Calculated properties

With GGA-PBEsol, we obtain for Tl2YBiS4 (Cmmm, #65) (P2/m chemical order, 62% hetero-pairs) a density of states within about 0.4 eV of the Fermi level of 0.404 states/eV per atom and an energy relative to the P2/m order with 46% unlike pairs of 267.9 meV/atom. With HSE, we obtain for Ba2PbMoO6 (I4/m, #87) a volume of 15.9 Å³/atom. Calculations on Sr3NiAs2O9 (P-3m1, #164) (keeping the Sr3NiSb2O9 lattice) with optB88-vdW yield a net magnetic moment of 0.14 μB/atom. Calculations on Cs2U2O7 (C2/m) (+0.75% biaxial strain in the (001) plane) with vdW-DF2 yield an energy relative to the unstrained cell of 1.131 meV/atom and a mean in-plane stress, positive in tension of 1.221 GPa. With r2SCAN+D3(BJ), we obtain for Mo2SSeTe2 (P3m1, #156) a bulk modulus of 48 GPa. With PET-OMat-S (machine-learned potential), we obtain for MgScIr4 (F-43m, #216) (+0.5% strain applied along the [111] axis) an energy relative to the unstrained cell of 0.367 meV/atom and a uniaxial stress, positive in tension of 1.401 GPa. Calculations on TiIrO3 (R3c, #161) with PET-OMat-S (machine-learned potential) yield an elastic constant C11 of 214.8 GPa, an elastic constant C12 of 195.2 GPa, an elastic constant C13 of 214.2 GPa, an elastic constant C33 of 284.2 GPa and an elastic constant C44 of 4.14 GPa. With SevenNet-0 (machine-learned potential), we obtain for U2Co3Al (P63/mmc, #194) a formation energy of -0.38 eV/atom.